Computed values

According to PBEsol, an anatase cell of 8 TiO2 units in which scandium replaces 1 of the titanium atoms and fluorine replaces 1 of the oxygen atoms (lowest arrangement found, stress-free, space group Cmm2, the ideal anatase cell's axes a ≤ b) (remark: not checked against measurements; includes local shifts around the defects) has a mean Ti polar displacement ⟨u_a⟩ of 0.000 Å, an average polar displacement of Ti along b of 0.000 Å, a mean polar off-centring of titanium along the c axis of 0.035 Å and an ionic polarization calculated from formal charges of 4.4 μC cm⁻².

According to LDA, In/V co-substituted anatase TiO2 with 1 In and 1 V on the Ti sublattice per 8 f.u. (lowest arrangement found, stress-free, space group Cmm2, the ideal anatase cell's axes a ≤ b) (remark: not checked against measurements; includes local shifts around the defects) has a mean Ti polar displacement ⟨u_a⟩ of 0.000 Å, an average polar displacement of Ti along b of 0.000 Å and a mean polar off-centring of titanium along the c axis of 0.011 Å.

At the LDA level, a rutile TiO2 supercell (16 formula units) with 1 Ba and 2 Ta substituting for Ti atoms (most stable configuration found, cell and ions fully relaxed, P1 symmetry, ideal rutile axes (a ≤ b)) (remark: not checked against measurements; the rutile cell is partly reconstructed; the rutile cell can't hold a distortion that may lower it; undoped rutile TiO2 comes out much too soft; includes local shifts around the defects) shows a mean Ti polar displacement ⟨u_a⟩ of 0.079 Å, an average polar displacement of Ti along b of 0.054 Å and a mean polar off-centring of titanium along the c axis of 0.030 Å.

At the PBEsol level, rutile TiO2 with 2 Ga for Ti and 1 O vacancy in 8 formula units (lowest arrangement found, (001) film at 0% biaxial strain, space group P1, the ideal rutile cell's axes a ≤ b) (remark: not checked against measurements; functionals disagree on whether it's polar; undoped rutile TiO2 comes out much too soft; includes local shifts around the defects) shows a mean Ti polar displacement ⟨u_a⟩ of 0.074 Å, an average polar displacement of Ti along b of 0.049 Å and a mean polar off-centring of titanium along the c axis of 0.074 Å.

According to LDA, perovskite SrTiO3 with 4 Ca for Sr in 8 formula units (one quasi-random cell, (001) film at +2% biaxial strain, space group Pm, pseudocubic axes a ≤ b) (remark: not checked against measurements; the perovskite cell's tilts and polarity may come from its cation order; for one orientation of the dopants; omits the quantum motion that keeps real SrTiO3 non-polar; includes local shifts around the defects) has a mean Ti polar displacement ⟨u_a⟩ of 0.167 Å, an average polar displacement of Ti along b of 0.089 Å and a mean polar off-centring of titanium along the c axis of 0.000 Å.

According to PBEsol, TiO2 (rutile, 8 f.u.) with Be-for-Ti substitution (×1) and interstitial Be (×1) (most stable configuration found, cell and ions fully relaxed, P1 symmetry, ideal rutile axes (a ≤ b)) (remark: not checked against measurements; the rutile cell is partly reconstructed; undoped rutile TiO2 comes out much too soft; includes local shifts around the defects) has a mean Ti polar displacement ⟨u_a⟩ of 0.019 Å, an average polar displacement of Ti along b of 0.015 Å and a mean polar off-centring of titanium along the c axis of 0.001 Å.

At the PBEsol level, perovskite SrTiO3 with 1 Al_Ti and 1 Nb_Ti substitutions in 8 formula units (lowest-energy configuration found, zero stress, space group Pm, pseudocubic axes with a ≤ b ≤ c) (remark: not checked against measurements; omits the quantum motion that keeps real SrTiO3 non-polar; includes local shifts around the defects) shows a mean Ti polar displacement ⟨u_a⟩ of 0.035 Å, an average polar displacement of Ti along b of 0.032 Å and a mean polar off-centring of titanium along the c axis of 0.000 Å.

At the r2SCAN+rVV10 level, the 8-formula-unit anatase TiO2 supercell with 3 Te substituted for Ti (space group P1, single quasi-random configuration, relaxed stress-free cell, referred to ideal anatase axes with a ≤ b) (remark: not checked against measurements; the anatase cell is partly reconstructed; includes local shifts around the defects) shows a mean Ti polar displacement ⟨u_a⟩ of 0.042 Å, an average polar displacement of Ti along b of 0.014 Å and a mean polar off-centring of titanium along the c axis of 0.018 Å.